DFT results

scandium indium nitride ScInN<sub>2</sub> (R-3m); PBE; a 3.286 Å; cell length c 15.77 Å; ρ<sub>calc</sub> 6.346 g/cc; average distance from each atom to its closest neighbor 2.288 Å; smallest interatomic separation 2.268 Å
tungsten molybdenum silicide WMoSi<sub>4</sub> (Cmmm), (010) face, 15.8 Å film; PBE; average distance from each atom to its closest neighbor 2.575 Å; height difference between the highest and lowest nuclei in the film 14.25 Å; smallest interatomic separation 2.519 Å
TiHfCN (Pm), Cl replacing C (site 3 of 4), 12.5% Cl; r²SCAN; a 6.358 Å; unit-cell edge length b 4.477 Å; cell length c 7.100 Å; average of the 6 shortest interatomic distances from the doping site 2.481 Å; volumetric strain based on volume per atom 2.950 %
intermetallic Mn<sub>3</sub>Ir (P6<sub>3</sub>/mmc), (0001) face, 8.0 Å film; WC (remark: doubtful); DOS near E<sub>F</sub> (about ±0.2 eV) 1.165 states/eV per atom